Relaxed structures from a DFT study of a C vacancy near the interface of nitrided SiO2 on the polar faces of 4H-SiC

They can include metastable forms and reference structures, such as a clean host or a free molecule. Learned potentials proposed many of the starting structures, and made any amorphous part.

A periodic cell (C82H3N13O62Si122), relaxed in HSE06:
282
Lattice="11.0972 0 0 -0.4268 11.089 0 -0.4669 -0.38 26.8402" pbc="T T T"
C 7.998 0.726 0.562
C 2.041 2.091 0.729
C 3.294 7.327 0.721
C 0.212 7.976 0.709
C 10.137 2.965 0.819
C 6.347 6.55 0.771
N 5.018 1.406 0.949
C 1.223 5.094 0.882
N 8.392 8.819 0.933
N 5.42 9.594 0.896
N 10.556 10.999 0.928
N 7.103 3.636 0.996
N 4.204 4.321 0.993
N 9.257 5.852 1.037
N 2.46 10.28 0.97
Si 9.738 1.16 1.329
Si 5.036 7.886 1.312
Si 10.064 9.321 1.339
Si 7.116 10.036 1.287
Si 1.588 0.355 1.383
Si 6.693 1.929 1.372
Si 3.772 2.624 1.377
Si 0.775 3.365 1.436
Si 2.954 5.551 1.447
Si 8.058 7.107 1.432
Si 1.996 8.587 1.37
Si 4.152 10.786 1.386
Si 8.783 4.163 1.454
Si 5.853 4.81 1.455
Si -0.152 6.281 1.491
C 9.692 1.158 3.227
C 5 7.805 3.223
C 7.138 10.058 3.214
C 1.592 0.423 3.268
C 6.723 1.88 3.261
C 3.728 2.632 3.265
C 0.755 3.373 3.297
C 8.838 4.112 3.317
C 5.868 4.863 3.316
C 2.889 5.604 3.312
C -0.112 6.324 3.337
C 7.991 7.089 3.303
C 1.99 8.545 3.275
C 10.148 9.28 3.259
C 4.152 10.76 3.266
Si 6.281 0.165 3.901
Si 3.306 0.91 3.888
Si 0.307 1.646 3.882
Si 8.421 2.374 3.908
Si 5.446 3.122 3.903
Si 2.463 3.865 3.917
Si 10.552 4.596 3.927
Si 7.569 5.358 3.937
Si 4.592 6.093 3.92
Si 1.595 6.825 3.932
Si 9.702 7.575 3.931
Si 6.706 8.325 3.882
Si 3.715 9.037 3.889
Si 0.739 9.81 3.944
Si 8.846 10.515 3.874
C 6.271 0.151 5.805
C 3.339 0.933 5.759
C 0.292 1.677 5.753
C 8.43 2.358 5.803
C 5.469 3.128 5.784
C 2.456 3.867 5.797
C 10.543 4.612 5.797
C 7.572 5.35 5.813
C 4.587 6.087 5.804
C 1.586 6.833 5.817
C 9.703 7.579 5.814
C 6.698 8.301 5.787
C 3.709 9.029 5.794
C 8.841 10.5 5.778
C 0.756 9.862 5.898
Si 9.722 1.119 6.406
Si 6.721 1.87 6.422
Si 3.771 2.647 6.388
Si 0.726 3.389 6.386
Si 8.839 4.097 6.409
Si 5.867 4.85 6.425
Si 2.879 5.593 6.419
Si -0.129 6.332 6.418
Si 7.989 7.073 6.429
Si 4.994 7.805 6.429
Si 7.128 10.015 6.42
Si 4.12 10.754 6.425
Si 1.647 0.608 6.474
Si 2.006 8.556 6.459
Si 10.13 9.298 6.45
C 9.806 1.048 8.287
C 6.726 1.837 8.308
C 3.777 2.629 8.258
C 0.723 3.364 8.26
C 8.827 4.063 8.278
C 5.853 4.822 8.311
C 2.878 5.558 8.293
C -0.146 6.284 8.291
C 7.973 7.031 8.32
C 4.978 7.778 8.319
C 1.981 8.465 8.346
C 10.095 9.211 8.334
C 7.098 9.99 8.313
C 4.008 10.739 8.325
Si 2.037 2.056 8.647
Si 8.03 0.602 8.938
Si 4.985 1.352 8.929
Si 10.109 2.811 8.854
Si 7.129 3.576 8.93
Si 4.149 4.329 8.938
Si 1.165 5.089 8.883
Si 9.259 5.78 8.933
Si 6.266 6.542 8.947
Si 3.281 7.262 8.969
Si 0.269 7.972 8.966
Si 8.385 8.752 8.956
Si 5.361 9.5 8.955
Si -0.419 10.839 9.033
Si 2.244 10.173 9.054
C 2.022 1.969 10.604
C 10.075 2.799 10.699
C 1.161 5.069 10.739
C 7.987 0.604 10.829
C 4.987 1.329 10.819
C 7.129 3.57 10.821
C 4.135 4.293 10.842
C 9.262 5.77 10.832
C 6.263 6.518 10.84
C 8.398 8.746 10.845
C 5.398 9.46 10.849
C -0.13 -0.151 10.902
C 3.271 7.235 10.871
C 0.267 7.978 10.873
C 2.411 10.172 10.928
Si 0.737 3.272 11.079
Si 9.699 1.112 11.441
Si 6.692 1.844 11.428
Si 3.681 2.548 11.401
Si 8.859 4.029 11.423
Si 7.979 7.013 11.439
Si 1.576 0.35 11.512
Si 5.854 4.79 11.47
Si 2.837 5.502 11.485
Si -0.127 6.233 11.486
Si 4.975 7.723 11.495
Si 1.972 8.442 11.515
Si 10.099 9.23 11.505
Si 7.108 9.972 11.455
Si 4.13 10.694 11.47
C 0.752 3.263 12.813
C 9.719 1.139 13.335
C 6.676 1.852 13.298
C 3.674 2.567 13.326
C 8.901 4.012 13.336
C 7.992 7.022 13.302
C 7.1 9.979 13.34
C 5.9 4.798 13.382
C 2.819 5.461 13.421
C -0.132 6.206 13.435
C 4.961 7.69 13.414
C 1.957 8.436 13.391
C 10.101 9.269 13.405
C 4.13 10.679 13.357
C 1.585 0.38 13.494
Si 2.209 3.691 13.848
Si -0.367 4.332 13.847
Si 6.247 0.133 13.944
Si 0.355 1.801 13.872
Si 8.399 2.326 13.915
Si 7.664 5.292 13.915
Si 3.676 8.948 13.933
Si 8.793 10.522 13.947
Si 3.326 0.856 13.995
Si 5.407 3.094 13.964
Si 4.547 5.928 14.045
Si 9.672 7.537 13.963
Si 6.693 8.231 13.967
Si 1.56 6.685 14.091
Si 0.709 9.703 14.075
C 0.73 3.267 15.136
H 6.709 8.228 15.447
O 7.968 5.406 15.528
O 3.631 0.955 15.617
O 8.377 2.171 15.554
O 3.479 8.906 15.555
O 8.535 10.717 15.579
N 6.29 0.396 15.684
N 5.352 3.086 15.728
O 4.549 5.657 15.685
N 9.508 7.729 15.674
N 0.729 9.39 15.818
N 1.625 6.755 15.869
Si 7.91 0.739 16.184
H 0.704 3.251 16.223
Si 5.045 1.451 16.279
Si 2.123 8.401 16.287
Si 8.993 6.272 16.431
Si 5.006 4.476 16.721
O 10.364 5.402 16.711
Si -0.623 8.736 16.7
Si 0.608 6.222 17.189
O 6.114 5.156 17.705
O 8.221 6.728 17.744
O 0.025 7.649 17.726
O 7.907 0.861 17.762
O 3.916 3.915 17.825
O 2.575 8.404 17.815
O 9.777 9.661 17.829
O 4.898 1.508 17.895
Si 6.873 6.324 18.52
O 1.154 5.636 18.623
Si 3.987 2.572 18.742
O 5.968 7.658 18.695
O 0.274 0.635 18.813
O 2.506 1.969 18.936
Si 10.01 10.454 19.212
Si 7.617 0.366 19.261
Si 2.461 8.841 19.347
O 6.023 10.326 19.302
O 2.066 10.407 19.368
Si 1.714 0.727 19.551
Si 5.532 8.827 19.73
O 8.994 -0.273 19.764
O 7.435 5.796 19.933
Si 0.676 6.37 20.032
O 3.943 8.761 19.97
O 7.412 1.709 20.131
O 10.137 6.201 20.125
O 1.423 7.83 20.084
O 4.598 2.776 20.215
O -0.382 9.821 20.567
O 8.921 3.874 20.846
Si 8.8 5.501 20.751
O 1.414 0.873 21.149
O 6.209 8.466 21.142
Si 7.907 2.698 21.324
O 1.181 5.676 21.411
Si 5.117 2.618 21.734
Si 0.205 10.697 21.825
O 6.536 3.388 21.864
O 5.438 1.087 22.173
O 8.567 6.101 22.224
O 7.615 10.419 22.158
O 8.624 1.839 22.497
Si 6.612 9.212 22.498
O 10.524 0.081 22.765
O 3.992 3.142 22.751
O 1.258 9.947 22.803
Si 8.967 0.339 23.001
Si 1.291 5.797 23.013
O 5.336 9.828 23.264
O 7.346 8.155 23.425
Si 5.293 0.25 23.549
O 1.842 4.387 23.543
Si 7.736 6.605 23.492
O 2.338 6.935 23.47
O 6.403 5.712 23.694
O -0.089 6.135 23.769
O 3.733 0.231 23.884
Si 3.194 3.682 24.037
Si 2.035 10.385 24.162
O 8.622 0.027 24.568
O 4.582 7.336 24.689
O 6.15 0.88 24.792
O 4.201 4.703 24.784
Si 5.294 5.886 24.843
O 8.644 6.557 24.808
Si 2.989 7.549 24.806
O 2.558 9.079 24.93
O 1.515 0.166 25.132
O 2.659 2.559 25.071
Si 10.127 6.075 25.123
O -0.039 2.198 25.231
O 8.287 2.376 25.365
Si 7.613 0.879 25.523
O 9.976 4.496 25.497
Si 1.436 1.684 25.692
Si 9.742 2.935 25.843
O 6.109 5.908 26.23
O 2.543 6.757 26.157
O -0.303 7.173 26.155
H 0.798 4.728 26.634

A periodic cell (C82H3N13O62Si122, charge -1, net moment 1 μB), relaxed in HSE06:
282
Lattice="11.0972 0 0 -0.4268 11.089 0 -0.4669 -0.38 26.8402" pbc="T T T"
C 7.997 0.725 0.562
C 2.039 2.089 0.732
C 3.294 7.326 0.726
C 0.213 7.975 0.714
C 10.136 2.965 0.821
C 6.346 6.55 0.775
N 5.016 1.405 0.947
C 1.222 5.092 0.885
N 8.393 8.817 0.932
N 5.419 9.592 0.894
N 10.556 10.998 0.928
N 7.103 3.636 0.992
N 4.202 4.319 0.994
N 9.258 5.853 1.034
N 2.459 10.278 0.97
Si 9.738 1.158 1.337
Si 5.036 7.885 1.322
Si 10.064 9.32 1.349
Si 7.116 10.034 1.293
Si 1.587 0.353 1.395
Si 6.69 1.929 1.376
Si 3.77 2.621 1.388
Si 0.774 3.364 1.445
Si 8.059 7.107 1.438
Si 1.996 8.587 1.38
Si 4.151 10.785 1.394
Si 8.782 4.164 1.459
Si 5.851 4.809 1.461
Si 2.952 5.549 1.456
Si -0.152 6.281 1.5
C 9.688 1.159 3.227
C 5 7.803 3.226
C 7.139 10.057 3.212
C 1.591 0.422 3.273
C 6.72 1.881 3.259
C 3.724 2.628 3.27
C 0.753 3.371 3.302
C 8.837 4.115 3.317
C 5.866 4.861 3.318
C 2.887 5.601 3.316
C -0.112 6.324 3.342
C 7.991 7.088 3.304
C 1.99 8.544 3.279
C 10.15 9.28 3.262
C 4.153 10.759 3.267
Si 6.283 0.166 3.904
Si 3.304 0.904 3.907
Si 0.303 1.643 3.899
Si 8.416 2.377 3.911
Si 5.44 3.119 3.911
Si 2.46 3.861 3.929
Si 10.552 4.595 3.938
Si 7.566 5.358 3.943
Si 4.59 6.091 3.927
Si 1.595 6.826 3.941
Si 9.703 7.576 3.94
Si 6.707 8.325 3.888
Si 3.716 9.037 3.898
Si 8.847 10.516 3.88
Si 0.741 9.812 3.962
C 6.283 0.153 5.798
C 3.339 0.918 5.768
C 0.28 1.669 5.76
C 8.417 2.369 5.796
C 5.457 3.125 5.787
C 2.45 3.86 5.803
C 10.543 4.613 5.804
C 7.567 5.352 5.815
C 4.584 6.084 5.806
C 1.589 6.833 5.822
C 9.703 7.582 5.817
C 6.7 8.301 5.787
C 3.716 9.027 5.796
C 8.843 10.502 5.776
C 0.759 9.86 5.904
Si 9.701 1.129 6.412
Si 6.713 1.874 6.426
Si 3.757 2.63 6.406
Si 0.721 3.375 6.404
Si 8.836 4.102 6.413
Si 5.861 4.845 6.43
Si 2.876 5.586 6.425
Si -0.126 6.335 6.426
Si 7.99 7.075 6.435
Si 4.996 7.802 6.434
Si 7.136 10.015 6.425
Si 4.141 10.751 6.433
Si 1.64 0.608 6.538
Si 2.012 8.561 6.471
Si 10.138 9.306 6.46
C 9.693 1.084 8.282
C 6.704 1.85 8.308
C 3.747 2.597 8.269
C 0.713 3.337 8.27
C 8.818 4.082 8.28
C 5.843 4.816 8.313
C 2.876 5.55 8.295
C -0.137 6.3 8.297
C 7.975 7.038 8.322
C 4.989 7.769 8.32
C 2.005 8.487 8.35
C 10.11 9.239 8.335
C 7.125 9.983 8.312
C 4.125 10.712 8.322
Si 1.996 1.92 8.63
Si 10.086 2.816 8.848
Si 7.995 0.615 8.932
Si 4.986 1.347 8.923
Si 7.122 3.579 8.928
Si 4.132 4.302 8.935
Si 1.161 5.073 8.879
Si 9.264 5.793 8.93
Si 6.268 6.535 8.944
Si 5.406 9.488 8.95
Si 3.284 7.265 8.965
Si 0.29 8.009 8.961
Si 8.411 8.763 8.952
Si 2.354 10.236 9.014
Si -0.471 10.95 8.982
C 2.017 1.96 10.606
C 10.07 2.801 10.697
C 1.161 5.066 10.738
C 7.979 0.606 10.829
C 4.989 1.326 10.819
C 7.129 3.57 10.822
C 4.132 4.286 10.842
C 9.266 5.773 10.831
C 6.266 6.514 10.84
C 8.403 8.747 10.843
C 5.41 9.454 10.85
C -0.139 -0.143 10.887
C 3.276 7.231 10.869
C 0.275 7.986 10.871
C 2.43 10.171 10.921
Si 0.739 3.264 11.065
Si 9.696 1.11 11.431
Si 6.689 1.843 11.426
Si 3.674 2.537 11.39
Si 8.86 4.031 11.416
Si 7.982 7.015 11.432
Si 1.577 0.341 11.485
Si 5.851 4.786 11.463
Si 2.837 5.499 11.476
Si -0.122 6.239 11.474
Si 4.979 7.722 11.489
Si 1.984 8.45 11.501
Si 10.103 9.243 11.488
Si 7.113 9.973 11.451
Si 4.136 10.688 11.465
C 0.752 3.264 12.804
C 9.718 1.141 13.333
C 6.676 1.853 13.299
C 3.674 2.565 13.324
C 8.902 4.014 13.334
C 7.994 7.023 13.3
C 7.104 9.979 13.342
C 5.9 4.797 13.381
C 2.821 5.46 13.418
C -0.13 6.208 13.431
C 4.965 7.689 13.413
C 1.961 8.437 13.388
C 10.104 9.27 13.399
C 4.136 10.678 13.359
C 1.586 0.377 13.488
Si 2.209 3.689 13.839
Si -0.365 4.332 13.837
Si 6.25 0.132 13.94
Si 0.358 1.799 13.859
Si 8.401 2.328 13.91
Si 7.664 5.293 13.908
Si 3.679 8.948 13.927
Si 8.798 10.524 13.941
Si 3.326 0.853 13.988
Si 5.405 3.092 13.957
Si 4.547 5.928 14.038
Si 9.676 7.539 13.951
Si 6.696 8.231 13.963
Si 1.562 6.686 14.08
Si 0.712 9.705 14.064
C 0.73 3.267 15.128
H 6.713 8.225 15.444
O 7.965 5.407 15.526
O 3.631 0.952 15.615
O 8.377 2.175 15.553
O 3.485 8.902 15.554
O 8.541 10.719 15.579
N 6.294 0.395 15.685
N 5.351 3.084 15.728
O 4.55 5.658 15.684
N 9.513 7.728 15.669
N 0.731 9.391 15.816
N 1.625 6.754 15.867
Si 7.914 0.741 16.176
H 0.704 3.252 16.215
Si 5.046 1.449 16.271
Si 2.124 8.401 16.276
Si 8.994 6.272 16.422
Si 5.006 4.475 16.712
O 10.362 5.401 16.717
Si -0.619 8.734 16.692
Si 0.608 6.224 17.183
O 6.111 5.155 17.705
O 8.223 6.727 17.74
O 0.025 7.648 17.728
O 7.913 0.861 17.758
O 3.919 3.917 17.826
O 2.571 8.412 17.809
O 9.78 9.657 17.828
O 4.898 1.505 17.892
Si 6.875 6.324 18.512
O 1.153 5.638 18.623
Si 3.991 2.571 18.736
O 5.973 7.659 18.692
O 0.278 0.634 18.811
O 2.507 1.973 18.941
Si 10.012 10.452 19.206
Si 7.623 0.368 19.253
Si 2.462 8.843 19.34
O 6.028 10.327 19.302
O 2.071 10.411 19.377
Si 1.716 0.728 19.551
Si 5.535 8.827 19.725
O 8.998 -0.271 19.763
O 7.435 5.798 19.928
Si 0.675 6.375 20.027
O 3.945 8.76 19.962
O 7.416 1.71 20.127
O 10.136 6.206 20.125
O 1.426 7.833 20.083
O 4.601 2.772 20.212
O -0.381 9.821 20.564
Si 8.799 5.505 20.747
O 8.921 3.876 20.844
O 1.408 0.878 21.148
O 6.206 8.466 21.141
Si 7.908 2.697 21.32
O 1.176 5.683 21.41
Si 5.117 2.615 21.731
Si 0.203 10.697 21.823
O 6.537 3.386 21.862
O 5.441 1.085 22.171
O 8.563 6.103 22.221
O 7.613 10.42 22.156
O 8.628 1.838 22.492
Si 6.611 9.212 22.496
O 3.992 3.138 22.75
O 10.52 0.075 22.764
O 1.258 9.95 22.8
Si 8.964 0.338 23.002
Si 1.288 5.798 23.013
O 5.335 9.828 23.262
O 7.346 8.154 23.421
Si 5.295 0.251 23.55
O 1.845 4.387 23.532
Si 7.736 6.604 23.494
O 2.33 6.939 23.472
O 6.403 5.711 23.694
O -0.093 6.129 23.771
O 3.734 0.233 23.877
Si 3.193 3.681 24.035
Si 2.035 10.388 24.161
O 8.617 0.024 24.566
O 4.58 7.335 24.673
O 6.153 0.88 24.789
O 4.201 4.702 24.777
Si 5.292 5.887 24.844
O 8.646 6.559 24.806
Si 2.988 7.55 24.807
O 2.561 9.083 24.924
O 1.515 0.169 25.127
O 2.654 2.559 25.066
Si 10.127 6.073 25.131
O -0.039 2.198 25.232
O 8.291 2.372 25.361
Si 7.613 0.877 25.531
O 9.972 4.493 25.492
Si 1.435 1.684 25.7
Si 9.742 2.932 25.85
O 6.103 5.915 26.23
O 2.549 6.76 26.158
O -0.302 7.172 26.156
H 0.796 4.725 26.637

A periodic cell (C82H3N13O62Si122, charge -2), relaxed in HSE06:
282
Lattice="11.0972 0 0 -0.4268 11.089 0 -0.4669 -0.38 26.8402" pbc="T T T"
C 7.995 0.727 0.557
C 2.038 2.093 0.725
C 3.297 7.325 0.723
C 0.214 7.977 0.711
C 10.136 2.968 0.817
C 6.346 6.551 0.776
N 5.015 1.408 0.938
C 1.221 5.097 0.882
N 8.391 8.817 0.92
N 5.42 9.59 0.883
N 10.554 11 0.916
N 7.103 3.64 0.988
N 4.202 4.323 0.988
N 9.259 5.857 1.029
N 2.459 10.279 0.957
Si 9.736 1.159 1.334
Si 5.037 7.886 1.326
Si 10.061 9.322 1.342
Si 7.115 10.032 1.291
Si 1.587 0.354 1.39
Si 6.688 1.933 1.377
Si 3.77 2.625 1.388
Si 0.774 3.369 1.446
Si 8.06 7.109 1.44
Si 1.999 8.587 1.374
Si 4.152 10.785 1.389
Si 8.783 4.168 1.463
Si 5.851 4.809 1.465
Si 2.952 5.55 1.46
Si -0.151 6.285 1.505
C 9.683 1.162 3.216
C 5.002 7.803 3.225
C 10.146 9.28 3.246
C 7.14 10.058 3.205
C 1.59 0.423 3.259
C 6.718 1.885 3.254
C 3.721 2.631 3.261
C 0.752 3.375 3.295
C 8.838 4.12 3.316
C 5.865 4.861 3.319
C 2.886 5.6 3.317
C -0.111 6.328 3.344
C 7.992 7.09 3.304
C 1.997 8.541 3.264
C 4.158 10.757 3.254
Si 6.286 0.169 3.902
Si 3.31 0.904 3.896
Si 0.297 1.648 3.89
Si 8.414 2.383 3.911
Si 5.433 3.119 3.92
Si 2.457 3.857 3.939
Si 10.555 4.597 3.949
Si 7.565 5.361 3.949
Si 4.589 6.091 3.933
Si 1.598 6.829 3.946
Si 9.704 7.581 3.945
Si 6.708 8.328 3.89
Si 3.719 9.039 3.895
Si 0.74 9.804 3.937
Si 8.849 10.52 3.876
C 3.348 0.908 5.742
C 0.271 1.668 5.737
C 6.294 0.158 5.79
C 8.411 2.381 5.791
C 5.441 3.122 5.791
C 2.446 3.853 5.81
C 10.548 4.614 5.81
C 7.561 5.358 5.818
C 4.582 6.084 5.807
C 1.594 6.84 5.825
C 9.705 7.591 5.822
C 6.702 8.306 5.786
C 3.723 9.03 5.789
C 8.847 10.51 5.769
C 0.758 9.839 5.85
Si 9.694 1.141 6.411
Si 6.708 1.883 6.43
Si 3.735 2.609 6.438
Si 0.722 3.356 6.441
Si 8.836 4.112 6.42
Si 5.853 4.84 6.437
Si 2.871 5.58 6.432
Si -0.122 6.34 6.435
Si 7.992 7.082 6.439
Si 4.998 7.802 6.435
Si 7.144 10.021 6.426
Si 4.156 10.754 6.431
Si 1.632 0.564 6.469
Si 2.017 8.576 6.467
Si 10.15 9.323 6.459
C 9.627 1.123 8.277
C 6.696 1.865 8.311
C 3.695 2.528 8.282
C 0.691 3.302 8.281
C 8.804 4.108 8.284
C 5.821 4.809 8.317
C 2.865 5.555 8.298
C -0.125 6.329 8.304
C 7.986 7.061 8.325
C 4.996 7.767 8.32
C 10.162 9.322 8.339
C 7.152 9.987 8.312
C 4.219 10.7 8.315
C 2.02 8.567 8.351
Si 1.905 1.476 8.699
Si 10.078 2.84 8.844
Si 7.972 0.633 8.931
Si 4.984 1.353 8.919
Si 7.115 3.589 8.927
Si 4.091 4.252 8.927
Si 1.15 5.038 8.87
Si 9.272 5.813 8.928
Si 6.267 6.532 8.943
Si 8.45 8.796 8.95
Si 5.449 9.48 8.947
Si -0.08 0.024 9.005
Si 3.279 7.284 8.96
Si 0.313 8.058 8.963
Si 2.477 10.345 9.024
C 2.023 1.944 10.667
C 10.067 2.804 10.701
C 1.16 5.063 10.735
C 7.976 0.612 10.834
C 4.993 1.324 10.826
C 7.129 3.573 10.825
C 4.127 4.276 10.843
C 9.269 5.781 10.831
C 6.269 6.514 10.84
C 8.413 8.753 10.845
C -0.149 -0.133 10.918
C 3.279 7.233 10.868
C 0.283 7.999 10.876
C 5.422 9.453 10.854
C 2.448 10.171 10.945
Si 0.75 3.248 11.055
Si 9.693 1.119 11.443
Si 6.687 1.846 11.427
Si 3.663 2.525 11.396
Si 8.863 4.035 11.412
Si 7.986 7.021 11.427
Si 1.581 0.343 11.516
Si 5.844 4.784 11.455
Si 2.835 5.496 11.463
Si -0.114 6.243 11.464
Si 4.983 7.724 11.484
Si 1.995 8.458 11.503
Si 10.108 9.254 11.493
Si 7.121 9.979 11.452
Si 4.146 10.69 11.476
C 0.744 3.272 12.804
C 9.715 1.151 13.348
C 6.678 1.858 13.307
C 3.677 2.567 13.342
C 8.9 4.022 13.337
C 7.996 7.028 13.3
C 7.111 9.984 13.348
C 5.897 4.8 13.38
C 2.821 5.463 13.415
C -0.129 6.214 13.43
C 4.967 7.691 13.413
C 1.964 8.439 13.399
C 10.107 9.273 13.412
C 4.144 10.68 13.376
C 1.585 0.374 13.523
Si 2.207 3.691 13.835
Si -0.365 4.338 13.834
Si 6.256 0.136 13.944
Si 0.358 1.807 13.865
Si 8.401 2.338 13.915
Si 7.661 5.297 13.903
Si 9.678 7.541 13.95
Si 3.683 8.949 13.932
Si 8.804 10.53 13.946
Si 3.328 0.856 14.001
Si 5.403 3.095 13.958
Si 4.546 5.93 14.032
Si 6.698 8.236 13.96
Si 1.562 6.685 14.074
Si 0.714 9.707 14.076
C 0.73 3.279 15.132
H 6.715 8.23 15.443
O 7.955 5.411 15.528
O 3.639 0.951 15.633
O 8.378 2.187 15.563
O 3.491 8.892 15.563
O 8.548 10.724 15.589
N 6.303 0.398 15.695
N 5.36 3.087 15.736
O 4.55 5.661 15.685
N 9.516 7.723 15.675
N 0.736 9.383 15.833
N 1.621 6.745 15.87
Si 7.922 0.748 16.176
H 0.706 3.265 16.219
Si 5.056 1.452 16.274
Si 2.128 8.388 16.274
Si 8.989 6.27 16.419
Si 5.003 4.476 16.708
O 10.352 5.396 16.73
Si -0.615 8.724 16.697
Si 0.603 6.217 17.18
O 6.102 5.154 17.715
O 8.219 6.724 17.742
O 0.022 7.639 17.739
O 7.926 0.867 17.762
O 3.913 3.918 17.826
O 2.577 8.389 17.812
O 9.779 9.647 17.836
O 4.909 1.51 17.899
Si 6.87 6.323 18.51
O 1.15 5.629 18.625
Si 3.991 2.572 18.73
O 5.968 7.66 18.693
O 0.272 0.633 18.814
O 2.51 1.965 18.936
Si 7.624 0.369 19.249
Si 10.009 10.449 19.207
Si 2.461 8.835 19.335
O 6.028 10.328 19.299
O 2.063 10.402 19.365
Si 1.716 0.723 19.544
Si 5.533 8.83 19.722
O 8.996 -0.272 19.768
O 7.428 5.802 19.932
Si 0.671 6.372 20.022
O 3.943 8.768 19.966
O 7.411 1.707 20.128
O 10.131 6.206 20.127
O 1.427 7.829 20.088
O 4.593 2.778 20.212
O -0.383 9.819 20.568
Si 8.793 5.506 20.746
O 8.915 3.876 20.841
O 1.415 0.873 21.143
O 6.207 8.47 21.137
Si 7.903 2.697 21.319
O 1.17 5.679 21.407
Si 5.112 2.616 21.728
Si 0.204 10.698 21.822
O 6.532 3.386 21.86
O 5.436 1.086 22.165
O 8.561 6.099 22.222
O 7.618 10.418 22.157
O 8.623 1.839 22.49
Si 6.612 9.212 22.494
O 3.987 3.138 22.746
O 10.521 0.086 22.759
O 1.256 9.95 22.8
Si 8.964 0.341 23.004
Si 1.282 5.8 23.011
O 5.335 9.83 23.256
O 7.342 8.151 23.417
Si 5.295 0.253 23.547
O 1.843 4.39 23.529
Si 7.736 6.601 23.495
O 2.323 6.942 23.466
O 6.405 5.706 23.695
O -0.098 6.13 23.767
O 3.734 0.232 23.872
Si 3.19 3.681 24.034
Si 2.034 10.389 24.161
O 8.616 0.024 24.565
O 4.579 7.332 24.646
O 6.155 0.884 24.779
O 4.201 4.701 24.77
Si 5.291 5.888 24.843
O 8.647 6.562 24.805
Si 2.989 7.548 24.801
O 2.564 9.082 24.916
O 1.512 0.172 25.119
O 2.65 2.557 25.057
Si 10.126 6.073 25.133
O -0.042 2.199 25.225
O 8.291 2.372 25.353
Si 7.612 0.878 25.534
O 9.969 4.491 25.482
Si 1.431 1.685 25.701
Si 9.741 2.933 25.852
O -0.297 7.172 26.15
O 6.096 5.924 26.227
O 2.563 6.755 26.15
H 0.798 4.735 26.634
